Simulation summary

With DFT (LDA), we obtain for P substituting for O (next to 2 Ru and 1 W) in WRuO4 (Cmmm) (6.25% P) a D(E) averaged from about 0.4 eV below to about 0.4 eV above EF of 0.391 states/eV per atom.
Calculations on L12 Pd3Pt with rSCAN yield a D(E) averaged from about 0.4 eV below to about 0.4 eV above EF of 1.476 states/eV per atom.